Simulation summary

Calculations on the reaction Ir(MeCp)(cod)* + O* → Ir(cyclo[C(CH2)CHCHCHCH])(cod)* + OH* on Ir(111) precovered with 7.4 O per nm² (1.61 nm² cell, cod: 1,5-cyclooctadiene) with harmonic transition-state theory on RPBE//rev-vdW-DF2 (remark: includes a transfer of charge that depends on the cell, and is probably overstated; the barrier may be too high, as the path starts above the reactants' lowest state; may be too fast, as any rise to the separated fragments isn't counted) yield a lg(k_f/s⁻¹) at 200 °C, site-normalised, unit coverages of 4.6, a lg(k_f/s⁻¹) at 300 °C, site-normalised, unit coverages of 6.0 and a lg(k_f/s⁻¹) at 400 °C, site-normalised, unit coverages of 7.0.
Calculations on gaseous TeMe(OtBu)⁻ (doublet, anion of: (tert-butoxo)(methyl)tellurium) with ωB97X-D3(BJ) yield a Hirshfeld charge on Te of -0.24 e, a Hirshfeld charge of the methyl ligand of -0.16 e, an OtBu Hirshfeld charge of -0.60 e, a Hirshfeld N_α − N_β for the Te atom of 0.67, a Hirshfeld spin population of the methyl group of 0.04 and a Hirshfeld spin on the OC(CH3)3 fragment of 0.29.
Calculations on MoO2Cl2 adsorbed on the clean Ni(100) surface (adsorbed as the whole molecule, 1.04 per square nanometre) with r2SCAN+rVV10 (remark: this method missed its lab check; at best metastable, as a reacted form is lower in r2SCAN+rVV10) yield an adsorbate binding energy E_b (more negative = stronger binding) of -3.06 eV.
With r2SCAN+rVV10, we obtain for GaN(10-10) with one OH on each top Ga and one H on each top N, after 1.0 OH per nm² are replaced by F (surface area of 0.99 nm² per cell) (remark: from a provisional projection) a pre-modification mean ICOHP of the back bonds to N that survive, at surface Ga that becomes bonded to 1 added F of -5.52 eV and an average Ga-N back-bond ICOHP after surface modification (unbroken bonds, surface Ga with 1 added F) of -5.68 eV.
With ωB97M-V/SMD//B3LYP-D4, we obtain for the aqueous oxidation of the Al-P bond of Al(OH)2(H2O)-PH2 (a cluster model of AlP) by Br2 (3 further explicit waters, etchant at 1 mol/L, multistep oxidation) (remark: this method missed its lab check; rough, as its top isn't a saddle; the metal has fewer neighbors than in many solids, so may react far more easily than its film; the metal may hold too few waters; ωB97M-V's barriers on metals are below measured ones) a Gibbs free energy barrier at 25 °C (largest rise from the reactants or any preceding minimum) of 4.3 kJ/mol and a log10 of the Eyring rate constant per bond (s⁻¹) at 25 °C and 1 M etchant of 12.0.
Calculations on the etch step (*Ge)2SiCl2 + H(g) → (*Ge)SiHCl2 + *Ge• (H• breaking the Si-Ge back bond, from the Si side; once the site has reacted with 1 Cl2) on Cl-terminated Si0.5Ge0.5(100)-(2×1) with one Cl per dimer atom (initial bond lengths of one Si at the site: Si–Cl 2.03, 2.09 Å and Si–Ge 2.37, 2.43 Å, 2.43 Å bond cleaved, 1.22 nm² cell) with r2SCAN+rVV10 (remark: includes the strain of a crowded layer; one random arrangement of the alloy) yield an out-of-plane dipole change per cell with the reaction products still adsorbed (relative to the surface before reaction, positive outwards) of 0.00 e Å.
With r2SCAN+rVV10, we obtain for polar orthorhombic (Pca21) Hf0.5Zr0.5O2 with Ba on 3.12% of the cation sites and W on 3.12% of the cation sites (stress-free, one quasi-random Hf15Zr15BaWO64 cell, uniform polarization reversal with the polar and spacer layers swapping roles) a saddle-point volume per cation site of 34.32 Å^3 and a calculated VBM–CBM gap (at the transition state) of 3.16 eV.
Calculations on the removal of one surface atom as SiI2(g) on initially unpassivated, dimerized silicon (100) in the buckled p(2×2) structure, after adsorbing 3.4 iodine atoms per nm² (surface area of 1.18 nm² per cell) with HSE06//r2SCAN+rVV10 (remark: not checked against measurements; an upper bound) yield a ΔE_removal at the most favorable site found, with any ligands drawn from the surface of 5.33 eV.
With HSE06 (partly with r2SCAN force constants) + T-matrix and Boltzmann transport, we obtain for B on the In site in bixbyite In2O3 in Ia-3, cubic (C2-symmetric In site, charge +3, 1 unpaired electron, B relaxed off the site, no free-carrier scattering, 1e20 defects/cm³, 300 K, relaxation-time approximation) (remark: the same calculation in r2SCAN missed its lab check on dopants that give free carriers; the defect's scattering is probably a little low; leaves out scattering by the defect's spin or reorientation) a vibrational frequency below which modes carry 50% of the phonon heat flux of 1.2 THz and a cutoff phonon mean free path for 50% accumulation of κ_lat of 180 nm.
Calculations on Si–O bond cleavage in Si(OSiH3)2Cl-OSiH3 (a cluster model of SiO2) by H3PO4 in aqueous solution (3 additional explicit water molecules, 1 M etchant, associative mechanism) with PBE0-D3(BJ)/SMD//B3LYP-D4 (remark: this method missed its lab check) yield a Gibbs energy of the addition intermediate at 25 °C measured from the isolated reactants of 38.4 kJ/mol.
With r2SCAN+rVV10, we obtain for the reaction Se-Se + HF → Se-F + H-Se of one molecule with one Se-Se bond in amorphous As2Se3 (at one 2.35 Å bond picked for a low transition state, with the attacked Se bonded to 1 Se and 1 As, and the leaving Se to 1 Se and 1 As at an angle of 92° to the bond) (remark: a learned potential made the glass) a calculated supercell bandgap at the Γ point prior to insertion of the molecule of 1.42 eV and a calculated HOMO–LUMO gap of the reactant-complex cell at Γ of 1.41 eV.
With PBEsol ΔSCF on r2SCAN+rVV10 geometries, we obtain for a surface Hf atom (bonded to 6 O, and to 2 F of the adsorbate; 1.6 Å below the adsorbate-free surface's top heavy atom) beside reacted F2 (split into 2 × F (on Hf)) on hydroxylated monoclinic HfO2(-111), with 2.3 terminal OH, 2.3 bridging OH and 2.3 H2O per nm² (coverage 0.76 per nm²) (remark: its lab check passed, but had no case like this; other products may be lower; less sure for a transition metal in a compound) a ΔE_B(Hf 4f7/2) relative to the substrate line of 0.25 eV.
With detailed balance with unit sticking on optB88-vdW//rev-vdW-DF2, we obtain for Al(C2H5)Br2 adsorbed on Al-terminated D023-ZrAl3(110) (remark: the same calculation in rev-vdW-DF2 missed its lab check on binding energies) a desorption rate constant at 200 °C, log10(k/s⁻¹) of -3.8, a desorption rate constant at 300 °C, log10(k/s⁻¹) of -0.1 and a desorption rate constant at 400 °C, log10(k/s⁻¹) of 2.5.
Calculations on the gas-phase dissociative ionization e⁻ + SnCl3(hfac) → SnCl2(hfac) + Cl⁺ + 2 e⁻ (hfac: hexafluoroacetylacetonato) with r2SCAN-D4//ωB97X-D3(BJ) (remark: not checked against measurements) yield an E_th (thermochemical, 0 K) of 16.36 eV.
Calculations on C bound to the N vacancy in hexagonal NbN in P-6m2, hexagonal (6 Nb and 2 N around the carbon atom) with DFT-r2SCAN (remark: rough, from a coarse k-mesh) yield a V_rel of 0.9 Å^3.
With ωB97M-V/C-PCM//B3LYP-D4, we obtain for cleavage of Hf–O in Hf(OH)3–OTi(OH)3 by H2O2 (aq., O–O intact), doped or mixed HfO2 cluster model (3 extra explicit H2O, [etchant] = 1 M, incoming ligand coordinates to the metal first) (remark: this method missed its lab check; includes the metal's uptake of water; the metal may hold too few waters; forms with a further bridge, which can be much lower, were left out) a free energy of the Hf–O bond-forming transition state TS1 relative to the isolated reactants at 25 °C of -45.1 kJ/mol, a Gibbs free energy of the second transition state (H transfer) relative to the separated reactants at 25 °C of -72.1 kJ/mol, a Gibbs energy of the 2nd intermediate with respect to the infinitely separated reactants at 25 °C (bond retained, new group other than water coordinated to the metal) of -91.5 kJ/mol and a ΔG(separated reactants → TS3) at 25 °C with 2 H transfers in TS3 of -41.1 kJ/mol.